First-principles data

Ag2ZnSnS4 (silver zinc tin sulfide) [P2, #3] by r2SCAN -> N(E) within ~0.4 eV of E_F 0.254 states/eV per atom, energy per atom referenced to the P-42c atomic arrangement 120.3 meV per atom
Cd8RhU2 [P4/mmm, #123] by rev-vdW-DF2 -> N(E) within ~0.4 eV of E_F 1.102 states/eV per atom
Mo3Nb2Se10 [Cm, #8], (001) plane strained biaxially by -2.4% by r²SCAN+D3(BJ) -> N(E) within ~0.4 eV of E_F 0.280 states/eV per atom, energy relative to the unstrained structure 9.793 meV per atom, mean in-plane stress σ_∥ (positive = tensile) -3.334 GPa
Co4FeCr3 [Fmm2, #42] by r2SCAN -> N(E) within ~0.4 eV of E_F 0.970 states/eV per atom
Ta3Y2S6 [R32], on the lattice of Ta3In2S6 by OFR2 -> N(E) within ~0.4 eV of E_F 0.565 states/eV per atom
Cu2Cr [I4/mmm, #139], lattice fixed to that of CrAu2 by rev-vdW-DF2 -> N(E) within ~0.4 eV of E_F 0.576 states/eV per atom, max. atomic spin moment m_s 3.505 Bohr magnetons
Ge10Sn3SiC2 [Cm], +2.4% uniaxial strain along [010] by r2SCAN -> N(E) within ~0.4 eV of E_F 0.143 states/eV per atom, energy relative to the unstrained structure 4.166 meV per atom, stress along the uniaxial loading direction (positive for tension) 2.632 GPa
Ge6NbTe8 [R-3, #148] by LDA -> N(E) within ~0.4 eV of E_F 0.463 states/eV per atom
Cu2HgSiSeTe3 [Cc] by r2SCAN -> N(E) within ~0.4 eV of E_F 0.291 states/eV per atom, ΔE relative to the Cm ordered structure (67% unlike pairs) 95.10 meV per atom
Bi3Ba7O2 [I4/mmm, #139] by r2SCAN -> N(E) within ~0.4 eV of E_F 0.462 states/eV per atom
SnZn2La5 [I4/mcm, #140] by SCAN+rVV10 -> N(E) within ~0.4 eV of E_F 1.089 states/eV per atom
NiCaOS [Cmc2_1, #36] by PBEsol -> N(E) within ~0.4 eV of E_F 0.865 states/eV per atom